Relaxed structures from a DFT study of CF3 adsorbed on hydroxylated anatase TiO2(001), with 4.7 terminal OH per nm²

They can include metastable forms and reference structures, such as a clean host or a free molecule. Learned potentials proposed many of the starting structures, and made any amorphous part.

A slab (CF3H12O78Ti36, net moment 1 μB), relaxed in r2SCAN+rVV10 with the first 63 atoms held:
130
Lattice="11.3252 0 0 0 11.3252 0 0 0 29" pbc="T T F"
H 8.209 0.358 5
H 1.219 0.565 5.51
H 5.074 3.08 5.616
O 7.602 0.597 5.709
H 11.316 2.146 5.725
O 0.296 0.587 5.818
O 3.492 0.589 5.821
H 3.692 1.567 5.768
H 7.426 2.144 5.76
O 11.254 3.138 5.788
O 4.137 3.077 5.883
O 7.269 3.125 5.881
O 0.017 5.879 6.621
O 3.733 5.895 6.627
O 7.56 5.909 6.598
O 11.28 9.149 6.622
O 3.805 9.166 6.598
O 7.571 9.197 6.658
Ti 11.31 4.165 7.205
Ti 3.755 10.856 7.22
Ti 7.536 10.867 7.233
Ti 3.772 4.221 7.28
Ti 7.527 4.213 7.252
Ti 11.322 10.812 7.269
Ti -0.001 7.499 7.414
Ti 3.772 7.538 7.405
Ti 7.549 7.511 7.417
O 9.453 11.131 7.65
O 5.666 11.151 7.643
O 1.909 3.917 7.657
O 9.411 4.004 7.693
O 5.644 4.198 7.778
O 5.663 7.532 7.775
O 9.434 7.519 7.785
O 1.884 7.566 7.78
O 1.871 10.9 7.752
O 3.765 3.738 9.233
O 7.541 3.722 9.218
O 11.323 3.737 9.187
O 7.551 11.246 9.197
O 11.315 11.25 9.237
O 3.781 11.277 9.204
O 3.774 7.502 9.328
O 7.546 7.479 9.333
O 11.324 7.494 9.337
Ti 1.874 3.714 9.639
Ti 9.431 3.734 9.633
Ti 5.655 11.305 9.639
Ti 9.438 11.298 9.65
Ti 5.659 3.75 9.663
Ti 1.887 7.501 9.727
Ti 5.658 7.518 9.728
Ti 9.437 7.51 9.728
Ti 1.89 11.271 9.658
O 1.877 1.839 10.058
O 5.665 1.846 10.059
O 9.434 1.844 10.06
O 1.883 5.615 10.093
O 5.657 5.631 10.125
O 9.435 5.617 10.103
O 1.894 9.389 10.119
O 5.66 9.404 10.093
O 9.427 9.398 10.096
O 5.617 11.286 11.602
O 9.463 11.299 11.644
O 1.862 3.726 11.674
O 5.689 3.72 11.697
O 9.415 3.726 11.679
O 1.892 7.51 11.674
O 5.649 7.515 11.71
O 9.44 7.506 11.696
O 1.877 11.298 11.664
Ti 1.885 9.41 12.029
Ti 5.639 9.411 12.014
Ti 9.448 9.412 12.013
Ti 5.62 1.821 12.051
Ti 1.87 1.86 12.087
Ti 9.448 1.862 12.071
Ti 1.884 5.615 12.086
Ti 5.653 5.587 12.097
Ti 9.456 5.6 12.102
O 0.001 9.384 12.434
O 3.765 9.415 12.446
O 7.543 9.442 12.404
O 3.748 1.847 12.53
O 7.554 1.76 12.495
O 3.792 5.613 12.544
O 11.306 1.814 12.57
O 11.319 5.61 12.553
O 7.544 5.677 12.563
O 5.66 1.419 13.955
O 1.904 6.037 13.995
O 1.879 9.409 14.015
O 9.428 9.412 13.978
O 5.665 9.494 13.989
O 1.881 1.748 14.123
O 9.388 1.801 14.134
O 9.432 5.765 14.114
O 5.666 5.667 14.165
Ti 3.768 9.428 14.349
Ti 7.544 9.429 14.281
Ti 11.321 9.399 14.335
Ti 7.537 1.409 14.387
Ti 3.777 1.429 14.491
Ti 0.003 1.458 14.526
Ti 7.555 6.048 14.468
Ti 0.021 6.073 14.513
Ti 3.774 6.072 14.483
O 7.514 7.723 14.993
O 3.853 7.758 15.09
O 11.281 7.775 15.129
O 3.727 11.081 15.136
O 7.62 11.103 15.06
O 11.273 11.108 15.069
O 4.227 2.54 15.854
O 6.913 2.587 15.878
O 0.31 5.012 15.904
O 3.387 4.954 15.905
H 5.907 2.587 15.95
H 3.887 3.482 15.953
H 7.225 3.528 16.041
H 0.154 4.03 16.028
O 11.302 2.483 16.073
H 2.442 4.955 16.15
O 7.633 5.017 16.128
H 10.704 2.266 16.796
F 9.127 6.317 17.136
C 8.347 5.231 17.226
F 9.156 4.17 17.486
F 7.562 5.383 18.303

A slab (CF3H12O78Ti36, net moment 1 μB), relaxed in r2SCAN+rVV10 with the first 63 atoms held:
130
Lattice="11.3252 0 0 0 11.3252 0 0 0 29" pbc="T T F"
H 8.209 0.358 5
H 1.219 0.565 5.51
H 5.074 3.08 5.616
O 7.602 0.597 5.709
H 11.316 2.146 5.725
O 0.296 0.587 5.818
O 3.492 0.589 5.821
H 3.692 1.567 5.768
H 7.426 2.144 5.76
O 11.254 3.138 5.788
O 4.137 3.077 5.883
O 7.269 3.125 5.881
O 0.017 5.879 6.621
O 3.733 5.895 6.627
O 7.56 5.909 6.598
O 11.28 9.149 6.622
O 3.805 9.166 6.598
O 7.571 9.197 6.658
Ti 11.31 4.165 7.205
Ti 3.755 10.856 7.22
Ti 7.536 10.867 7.233
Ti 3.772 4.221 7.28
Ti 7.527 4.213 7.252
Ti 11.322 10.812 7.269
Ti -0.001 7.499 7.414
Ti 3.772 7.538 7.405
Ti 7.549 7.511 7.417
O 9.453 11.131 7.65
O 5.666 11.151 7.643
O 1.909 3.917 7.657
O 9.411 4.004 7.693
O 5.644 4.198 7.778
O 5.663 7.532 7.775
O 9.434 7.519 7.785
O 1.884 7.566 7.78
O 1.871 10.9 7.752
O 3.765 3.738 9.233
O 7.541 3.722 9.218
O 11.323 3.737 9.187
O 7.551 11.246 9.197
O 11.315 11.25 9.237
O 3.781 11.277 9.204
O 3.774 7.502 9.328
O 7.546 7.479 9.333
O 11.324 7.494 9.337
Ti 1.874 3.714 9.639
Ti 9.431 3.734 9.633
Ti 5.655 11.305 9.639
Ti 9.438 11.298 9.65
Ti 5.659 3.75 9.663
Ti 1.887 7.501 9.727
Ti 5.658 7.518 9.728
Ti 9.437 7.51 9.728
Ti 1.89 11.271 9.658
O 1.877 1.839 10.058
O 5.665 1.846 10.059
O 9.434 1.844 10.06
O 1.883 5.615 10.093
O 5.657 5.631 10.125
O 9.435 5.617 10.103
O 1.894 9.389 10.119
O 5.66 9.404 10.093
O 9.427 9.398 10.096
O 5.616 11.286 11.602
O 9.463 11.299 11.644
O 1.861 3.726 11.674
O 5.688 3.72 11.697
O 9.414 3.726 11.679
O 1.891 7.51 11.674
O 5.648 7.515 11.71
O 9.44 7.506 11.696
O 1.876 11.298 11.664
Ti 1.884 9.41 12.029
Ti 5.638 9.411 12.014
Ti 9.448 9.412 12.013
Ti 5.619 1.822 12.051
Ti 1.87 1.86 12.087
Ti 9.448 1.862 12.07
Ti 1.883 5.615 12.086
Ti 5.652 5.587 12.096
Ti 9.456 5.6 12.102
O 0.001 9.384 12.434
O 3.765 9.415 12.446
O 7.542 9.442 12.404
O 3.747 1.847 12.53
O 7.553 1.76 12.495
O 3.791 5.613 12.544
O 11.306 1.813 12.57
O 11.318 5.61 12.553
O 7.543 5.677 12.563
O 5.659 1.422 13.955
O 1.903 6.037 13.995
O 1.879 9.41 14.015
O 9.427 9.412 13.978
O 5.664 9.495 13.989
O 1.88 1.749 14.124
O 9.387 1.801 14.133
O 9.432 5.764 14.114
O 5.665 5.668 14.165
Ti 3.768 9.429 14.349
Ti 7.544 9.43 14.28
Ti 11.32 9.399 14.335
Ti 7.537 1.41 14.387
Ti 3.776 1.43 14.491
Ti 0.002 1.459 14.525
Ti 7.554 6.048 14.468
Ti 0.021 6.073 14.513
Ti 3.773 6.073 14.482
O 7.513 7.723 14.992
O 3.852 7.759 15.09
O 11.281 7.775 15.129
O 3.727 11.082 15.137
O 7.619 11.104 15.06
O 11.273 11.109 15.068
O 4.224 2.541 15.855
O 6.916 2.588 15.879
O 0.308 5.011 15.904
O 3.385 4.956 15.905
H 5.91 2.588 15.952
H 3.885 3.482 15.954
H 7.228 3.528 16.044
H 0.155 4.029 16.024
O 11.294 2.487 16.071
H 2.441 4.956 16.148
O 7.63 5.021 16.131
H 10.687 2.278 16.789
F 9.13 6.317 17.134
C 8.339 5.239 17.23
F 9.135 4.174 17.507
F 7.549 5.412 18.301

A slab (CF3H12O78Ti36, net moment 1 μB), relaxed in r2SCAN+rVV10 with the first 63 atoms held:
130
Lattice="11.3252 0 0 0 11.3252 0 0 0 29" pbc="T T F"
H 8.209 0.358 5
H 1.219 0.565 5.51
H 5.074 3.08 5.616
O 7.602 0.597 5.709
H 11.316 2.146 5.725
O 0.296 0.587 5.818
O 3.492 0.589 5.821
H 3.692 1.567 5.768
H 7.426 2.144 5.76
O 11.254 3.138 5.788
O 4.137 3.077 5.883
O 7.269 3.125 5.881
O 0.017 5.879 6.621
O 3.733 5.895 6.627
O 7.56 5.909 6.598
O 11.28 9.149 6.622
O 3.805 9.166 6.598
O 7.571 9.197 6.658
Ti 11.31 4.165 7.205
Ti 3.755 10.856 7.22
Ti 7.536 10.867 7.233
Ti 3.772 4.221 7.28
Ti 7.527 4.213 7.252
Ti 11.322 10.812 7.269
Ti -0.001 7.499 7.414
Ti 3.772 7.538 7.405
Ti 7.549 7.511 7.417
O 9.453 11.131 7.65
O 5.666 11.151 7.643
O 1.909 3.917 7.657
O 9.411 4.004 7.693
O 5.644 4.198 7.778
O 5.663 7.532 7.775
O 9.434 7.519 7.785
O 1.884 7.566 7.78
O 1.871 10.9 7.752
O 3.765 3.738 9.233
O 7.541 3.722 9.218
O 11.323 3.737 9.187
O 7.551 11.246 9.197
O 11.315 11.25 9.237
O 3.781 11.277 9.204
O 3.774 7.502 9.328
O 7.546 7.479 9.333
O 11.324 7.494 9.337
Ti 1.874 3.714 9.639
Ti 9.431 3.734 9.633
Ti 5.655 11.305 9.639
Ti 9.438 11.298 9.65
Ti 5.659 3.75 9.663
Ti 1.887 7.501 9.727
Ti 5.658 7.518 9.728
Ti 9.437 7.51 9.728
Ti 1.89 11.271 9.658
O 1.877 1.839 10.058
O 5.665 1.846 10.059
O 9.434 1.844 10.06
O 1.883 5.615 10.093
O 5.657 5.631 10.125
O 9.435 5.617 10.103
O 1.894 9.389 10.119
O 5.66 9.404 10.093
O 9.427 9.398 10.096
O 5.617 11.286 11.602
O 9.463 11.299 11.644
O 1.861 3.726 11.674
O 5.688 3.719 11.697
O 9.415 3.726 11.679
O 1.892 7.51 11.674
O 5.649 7.515 11.71
O 9.439 7.506 11.696
O 1.876 11.298 11.664
Ti 1.884 9.41 12.029
Ti 5.638 9.411 12.014
Ti 9.448 9.412 12.013
Ti 5.62 1.821 12.051
Ti 1.87 1.86 12.087
Ti 9.448 1.862 12.071
Ti 1.883 5.615 12.086
Ti 5.652 5.587 12.096
Ti 9.456 5.601 12.102
O 0 9.383 12.434
O 3.765 9.415 12.446
O 7.542 9.442 12.405
O 3.747 1.847 12.53
O 7.554 1.76 12.495
O 3.792 5.614 12.544
O 11.306 1.814 12.571
O 11.318 5.61 12.553
O 7.543 5.677 12.563
O 5.659 1.419 13.955
O 1.903 6.036 13.995
O 1.879 9.409 14.015
O 9.427 9.412 13.978
O 5.664 9.495 13.989
O 1.881 1.749 14.124
O 9.388 1.802 14.134
O 9.432 5.766 14.113
O 5.666 5.666 14.166
Ti 3.768 9.428 14.349
Ti 7.544 9.43 14.281
Ti 11.32 9.398 14.335
Ti 7.537 1.409 14.386
Ti 3.777 1.43 14.491
Ti 0.002 1.458 14.526
Ti 7.554 6.049 14.468
Ti 0.021 6.071 14.513
Ti 3.774 6.072 14.483
O 7.512 7.723 14.993
O 3.852 7.758 15.089
O 11.281 7.774 15.129
O 3.726 11.081 15.136
O 7.62 11.103 15.061
O 11.273 11.108 15.068
O 4.228 2.542 15.853
H 5.908 2.591 15.947
O 6.915 2.59 15.874
O 0.308 5.008 15.901
O 3.386 4.955 15.906
H 3.887 3.483 15.953
H 7.228 3.53 16.04
H 0.153 4.026 16.027
O 11.298 2.482 16.074
H 2.441 4.954 16.148
O 7.637 5.018 16.128
H 10.7 2.264 16.797
F 9.13 6.322 17.133
C 8.347 5.237 17.227
F 9.152 4.178 17.498
F 7.558 5.4 18.299

A slab (CF3H12O78Ti36, net moment 1 μB), relaxed in r2SCAN+rVV10 with the first 63 atoms held:
130
Lattice="11.3252 0 0 0 11.3252 0 0 0 29" pbc="T T F"
H 8.209 0.358 5
H 1.219 0.565 5.51
H 5.074 3.08 5.616
O 7.602 0.597 5.709
H 11.316 2.146 5.725
O 0.296 0.587 5.818
O 3.492 0.589 5.821
H 3.692 1.567 5.768
H 7.426 2.144 5.76
O 11.254 3.138 5.788
O 4.137 3.077 5.883
O 7.269 3.125 5.881
O 0.017 5.879 6.621
O 3.733 5.895 6.627
O 7.56 5.909 6.598
O 11.28 9.149 6.622
O 3.805 9.166 6.598
O 7.571 9.197 6.658
Ti 11.31 4.165 7.205
Ti 3.755 10.856 7.22
Ti 7.536 10.867 7.233
Ti 3.772 4.221 7.28
Ti 7.527 4.213 7.252
Ti 11.322 10.812 7.269
Ti -0.001 7.499 7.414
Ti 3.772 7.538 7.405
Ti 7.549 7.511 7.417
O 9.453 11.131 7.65
O 5.666 11.151 7.643
O 1.909 3.917 7.657
O 9.411 4.004 7.693
O 5.644 4.198 7.778
O 5.663 7.532 7.775
O 9.434 7.519 7.785
O 1.884 7.566 7.78
O 1.871 10.9 7.752
O 3.765 3.738 9.233
O 7.541 3.722 9.218
O 11.323 3.737 9.187
O 7.551 11.246 9.197
O 11.315 11.25 9.237
O 3.781 11.277 9.204
O 3.774 7.502 9.328
O 7.546 7.479 9.333
O 11.324 7.494 9.337
Ti 1.874 3.714 9.639
Ti 9.431 3.734 9.633
Ti 5.655 11.305 9.639
Ti 9.438 11.298 9.65
Ti 5.659 3.75 9.663
Ti 1.887 7.501 9.727
Ti 5.658 7.518 9.728
Ti 9.437 7.51 9.728
Ti 1.89 11.271 9.658
O 1.877 1.839 10.058
O 5.665 1.846 10.059
O 9.434 1.844 10.06
O 1.883 5.615 10.093
O 5.657 5.631 10.125
O 9.435 5.617 10.103
O 1.894 9.389 10.119
O 5.66 9.404 10.093
O 9.427 9.398 10.096
O 5.658 11.299 11.632
O 9.415 11.289 11.63
O 1.87 3.725 11.67
O 5.652 3.732 11.694
O 9.452 3.727 11.682
O 1.901 7.506 11.699
O 5.666 7.519 11.697
O 9.418 7.506 11.696
O 1.893 11.298 11.657
Ti 1.889 9.411 12.021
Ti 5.663 9.419 12.013
Ti 9.419 9.409 12.012
Ti 1.89 1.849 12.081
Ti 5.653 1.849 12.083
Ti 9.411 1.845 12.066
Ti 1.904 5.596 12.076
Ti 5.677 5.606 12.102
Ti 9.418 5.592 12.091
O 7.543 9.411 12.431
O 11.317 9.429 12.415
O 3.774 9.451 12.424
O 7.54 1.821 12.508
O 11.317 1.795 12.52
O 0.008 5.699 12.519
O 3.774 5.669 12.531
O 3.761 1.833 12.561
O 7.555 5.628 12.579
O 9.414 1.605 14.036
O 1.88 9.412 13.993
O 5.654 9.378 13.996
O 9.435 9.39 13.992
O 5.681 1.62 14.06
O 1.852 1.736 14.105
O 1.893 5.684 14.1
O 9.481 5.696 14.114
O 5.635 5.758 14.107
Ti 7.542 9.347 14.331
Ti 3.773 9.437 14.31
Ti 11.318 9.415 14.294
Ti 0.004 1.43 14.44
Ti 11.322 6.042 14.422
Ti 7.548 1.355 14.466
Ti 3.779 1.453 14.521
Ti 3.779 6.053 14.468
Ti 7.55 5.989 14.557
O 0.025 7.697 15.009
O 3.731 7.709 15.014
O 7.563 7.706 15.108
O 7.528 11.022 15.097
O 3.758 11.068 15.099
O 11.318 11.082 15.058
O 11.028 2.601 15.908
O 7.665 2.383 16.026
O 3.853 2.469 15.967
O 7.554 4.974 15.994
H 3.859 3.432 16.134
H 11.31 3.948 16.069
H 7.603 3.985 16.055
O 0.11 4.999 16.113
H 10.114 2.513 16.22
O 3.758 5.129 16.174
H 7.061 2.114 16.73
H 0.862 5.221 16.684
C 3.578 5.58 17.39
F 2.283 6.046 17.569
F 4.377 6.598 17.722
F 3.743 4.612 18.305

A slab (CF3H12O78Ti36, net moment 1 μB), relaxed in r2SCAN+rVV10 with the first 63 atoms held:
130
Lattice="11.3252 0 0 0 11.3252 0 0 0 29" pbc="T T F"
H 8.209 0.358 5
H 1.219 0.565 5.51
H 5.074 3.08 5.616
O 7.602 0.597 5.709
H 11.316 2.146 5.725
O 0.296 0.587 5.818
O 3.492 0.589 5.821
H 3.692 1.567 5.768
H 7.426 2.144 5.76
O 11.254 3.138 5.788
O 4.137 3.077 5.883
O 7.269 3.125 5.881
O 0.017 5.879 6.621
O 3.733 5.895 6.627
O 7.56 5.909 6.598
O 11.28 9.149 6.622
O 3.805 9.166 6.598
O 7.571 9.197 6.658
Ti 11.31 4.165 7.205
Ti 3.755 10.856 7.22
Ti 7.536 10.867 7.233
Ti 3.772 4.221 7.28
Ti 7.527 4.213 7.252
Ti 11.322 10.812 7.269
Ti -0.001 7.499 7.414
Ti 3.772 7.538 7.405
Ti 7.549 7.511 7.417
O 9.453 11.131 7.65
O 5.666 11.151 7.643
O 1.909 3.917 7.657
O 9.411 4.004 7.693
O 5.644 4.198 7.778
O 5.663 7.532 7.775
O 9.434 7.519 7.785
O 1.884 7.566 7.78
O 1.871 10.9 7.752
O 3.765 3.738 9.233
O 7.541 3.722 9.218
O 11.323 3.737 9.187
O 7.551 11.246 9.197
O 11.315 11.25 9.237
O 3.781 11.277 9.204
O 3.774 7.502 9.328
O 7.546 7.479 9.333
O 11.324 7.494 9.337
Ti 1.874 3.714 9.639
Ti 9.431 3.734 9.633
Ti 5.655 11.305 9.639
Ti 9.438 11.298 9.65
Ti 5.659 3.75 9.663
Ti 1.887 7.501 9.727
Ti 5.658 7.518 9.728
Ti 9.437 7.51 9.728
Ti 1.89 11.271 9.658
O 1.877 1.839 10.058
O 5.665 1.846 10.059
O 9.434 1.844 10.06
O 1.883 5.615 10.093
O 5.657 5.631 10.125
O 9.435 5.617 10.103
O 1.894 9.389 10.119
O 5.66 9.404 10.093
O 9.427 9.398 10.096
O 5.623 11.286 11.603
O 9.459 11.299 11.644
O 1.861 3.724 11.674
O 5.69 3.72 11.698
O 9.414 3.726 11.68
O 1.89 7.51 11.675
O 5.645 7.515 11.708
O 9.444 7.506 11.695
O 1.877 11.299 11.663
Ti 1.884 9.41 12.029
Ti 5.64 9.41 12.015
Ti 9.447 9.411 12.014
Ti 5.623 1.822 12.051
Ti 1.871 1.859 12.087
Ti 9.447 1.862 12.07
Ti 1.882 5.613 12.084
Ti 5.65 5.59 12.098
Ti 9.458 5.601 12.101
O 0 9.391 12.433
O 3.766 9.418 12.446
O 7.542 9.427 12.408
O 3.75 1.846 12.53
O 7.555 1.757 12.498
O 3.788 5.613 12.54
O 11.305 1.813 12.57
O 11.32 5.611 12.552
O 7.544 5.679 12.566
O 5.662 1.424 13.958
O 1.902 6.033 13.996
O 1.879 9.412 14.014
O 9.427 9.408 13.978
O 5.665 9.483 13.991
O 1.883 1.745 14.123
O 9.386 1.797 14.139
O 9.437 5.777 14.111
O 5.658 5.694 14.157
Ti 3.768 9.432 14.348
Ti 7.544 9.41 14.287
Ti 11.32 9.409 14.335
Ti 7.538 1.397 14.39
Ti 3.778 1.433 14.49
Ti 0.002 1.462 14.525
Ti 7.56 6.039 14.469
Ti 0.022 6.086 14.513
Ti 3.773 6.081 14.479
O 7.522 7.718 15.022
O 3.841 7.764 15.095
O 11.281 7.782 15.136
O 3.731 11.085 15.136
O 7.615 11.091 15.059
O 11.274 11.106 15.075
O 4.23 2.548 15.852
O 6.912 2.566 15.899
H 3.89 3.489 15.949
O 0.302 5.043 15.924
O 3.398 4.965 15.911
O 11.306 2.519 16.037
H 5.903 2.588 15.955
H 7.242 3.487 16.041
H 0.208 4.045 15.98
F 7.639 4.979 15.992
H 2.455 4.974 16.159
H 10.594 2.497 16.693
O 9.246 3.32 17.863
F 9.607 5.493 18.111
C 8.914 4.395 18.219
F 7.787 4.667 18.826

A slab (H12O78Ti36), relaxed in r2SCAN+rVV10 with the first 63 atoms held:
126
Lattice="11.3252 0 0 0 11.3252 0 0 0 29" pbc="T T F"
H 8.209 0.358 5
H 1.219 0.565 5.51
H 5.074 3.08 5.616
O 7.602 0.597 5.709
H 11.316 2.146 5.725
O 0.296 0.587 5.818
O 3.492 0.589 5.821
H 3.692 1.567 5.768
H 7.426 2.144 5.76
O 11.254 3.138 5.788
O 4.137 3.077 5.883
O 7.269 3.125 5.881
O 0.017 5.879 6.621
O 3.733 5.895 6.627
O 7.56 5.909 6.598
O 11.28 9.149 6.622
O 3.805 9.166 6.598
O 7.571 9.197 6.658
Ti 11.31 4.165 7.205
Ti 3.755 10.856 7.22
Ti 7.536 10.867 7.233
Ti 3.772 4.221 7.28
Ti 7.527 4.213 7.252
Ti 11.322 10.812 7.269
Ti -0.001 7.499 7.414
Ti 3.772 7.538 7.405
Ti 7.549 7.511 7.417
O 9.453 11.131 7.65
O 5.666 11.151 7.643
O 1.909 3.917 7.657
O 9.411 4.004 7.693
O 5.644 4.198 7.778
O 5.663 7.532 7.775
O 9.434 7.519 7.785
O 1.884 7.566 7.78
O 1.871 10.9 7.752
O 3.765 3.738 9.233
O 7.541 3.722 9.218
O 11.323 3.737 9.187
O 7.551 11.246 9.197
O 11.315 11.25 9.237
O 3.781 11.277 9.204
O 3.774 7.502 9.328
O 7.546 7.479 9.333
O 11.324 7.494 9.337
Ti 1.874 3.714 9.639
Ti 9.431 3.734 9.633
Ti 5.655 11.305 9.639
Ti 9.438 11.298 9.65
Ti 5.659 3.75 9.663
Ti 1.887 7.501 9.727
Ti 5.658 7.518 9.728
Ti 9.437 7.51 9.728
Ti 1.89 11.271 9.658
O 1.877 1.839 10.058
O 5.665 1.846 10.059
O 9.434 1.844 10.06
O 1.883 5.615 10.093
O 5.657 5.631 10.125
O 9.435 5.617 10.103
O 1.894 9.389 10.119
O 5.66 9.404 10.093
O 9.427 9.398 10.096
O 5.627 11.289 11.616
O 9.427 11.292 11.631
O 1.843 3.721 11.672
O 5.687 3.721 11.695
O 9.445 3.719 11.677
O 1.919 7.518 11.653
O 5.648 7.513 11.697
O 9.43 7.504 11.696
O 1.903 11.294 11.658
Ti 1.909 9.416 12.043
Ti 5.639 9.41 12.037
Ti 9.422 9.408 12.027
Ti 5.637 1.839 12.089
Ti 9.41 1.85 12.088
Ti 1.889 1.865 12.102
Ti 1.935 5.624 12.079
Ti 5.66 5.597 12.148
Ti 9.429 5.585 12.114
O 0.001 9.392 12.418
O 7.538 9.398 12.417
O 3.75 1.847 12.543
O 7.543 1.795 12.5
O 11.306 1.775 12.534
O 3.778 5.545 12.535
O 0.007 5.643 12.512
O 3.77 9.386 12.459
O 7.573 5.619 12.579
O 1.877 6.184 13.932
O 5.664 1.513 14.007
O 1.871 9.42 14.002
O 5.663 9.457 13.988
O 9.433 9.462 13.963
O 9.402 1.699 14.08
O 1.853 1.751 14.103
O 9.505 5.738 14.112
O 5.666 5.852 14.092
Ti 7.539 9.394 14.336
Ti 11.32 9.425 14.316
Ti 0.036 6.112 14.412
Ti 3.772 9.414 14.409
Ti 3.773 1.439 14.548
Ti 7.532 1.381 14.476
Ti 11.32 1.448 14.476
Ti 3.753 6.094 14.548
Ti 7.56 6.042 14.557
O 7.595 7.763 15.109
O 11.244 7.761 15.078
O 7.572 11.052 15.127
O 11.299 11.106 15.076
O 3.802 7.83 15.228
O 3.734 11.078 15.177
O 0.678 4.922 15.836
O 3.335 4.968 15.751
O 3.964 2.523 15.922
H 3.75 3.518 15.933
H 1.694 4.91 15.899
O 7.313 2.476 15.952
O 11.172 2.595 15.963
H 0.328 3.955 15.961
H 7.546 4.051 16.047
O 7.596 5.043 16.001
H 6.423 2.428 16.338
H 10.363 2.53 16.485
